DFT results

Task: estimate the WC result for Pt4Ag2Se3S3 [P3m1] (remark: doubtful: it includes the strain energy of another functional's geometry).
Answer: Pt2AgSe3–Pt2AgS3 mixing energy (P-3m1 endmembers as reference) 7.308 meV atom⁻¹

Q: What does WC give for Pt4Ag2Se5S [Cm] (remark: doubtful: it includes the strain energy of another functional's geometry)?
A: The Pt2AgSe3–Pt2AgS3 mixing energy (P-3m1 endmembers as reference) is 3.276 meV atom⁻¹.